DFT results

Task: estimate the r²SCAN+rVV10 result for Ca₃InSb₃ (Pnma).
Answer: volume per atom 31 Å³/atom

Task: estimate the r²SCAN+U result for LiFeSi₂O₆ (P2₁).
Answer: computed Eg (direct) 2.47 eV

Q: What does r2SCAN meta-GGA give for Pa₂N₂Po (I4/mmm) (remark: the magnetic order is undecided)?
A: The net magnetic moment μ is 0.4 μB/atom.

Task: estimate the DFT (PBE) result for Cs₂FeTiO₄ (I4̄).
Answer: net magnetic moment μ 0.0 μB/atom

Task: estimate the LDA against the same structure result for Ca(BH₄)₂ (P3₁21) (compare: structure).
Answer: LDA energy above the lower-energy polymorph in the trial report 25 meV per atom

Q: What does r²SCANh give for NaMg₂NSe (P4/mmm)?
A: The volume per atom is 16 Å³/atom.

Task: estimate the vdW-DF3-opt2 result for ReTeS (F4̄3m).
Answer: net magnetic moment μ 0.0 μB/atom

Q: What does DFT (PBE) give for TmPt2Sn (Fm-3m)?
A: The modulus of rigidity is 9 GPa and the Young's modulus is 27 GPa.

Task: estimate the DFT (PBE) result for Ag₂FeNbO₆ (R3).
Answer: largest atom-resolved magnetic moment 2.03 Bohr magnetons, magnetization 0.00 T and ferromagnetic stabilization energy relative to the lowest competing magnetic order -18 meV per magnetic atom

Task: estimate the r2SCAN meta-GGA result for Mn₃Pd₄Pb (P4/mmm).
Answer: net magnetic moment μ 0.0 μB/atom

Q: What does r2SCAN meta-GGA give for RaCuO₂ (Cmcm)?
A: The largest atom-resolved magnetic moment is 0.57 Bohr magnetons, the magnetization is 0.00 T and the ferromagnetic stabilization energy relative to the lowest competing magnetic order is -5 meV per magnetic atom.

Task: estimate the DFT (PBE) result for CsCl-type DyMg.
Answer: K0 40 GPa